| Formula | Symmetry | Functional | Energy of formation [eV/atom] |
|---|---|---|---|
| antiperovskite Sr3SnO | Pm-3m | r²SCAN | -1.70 |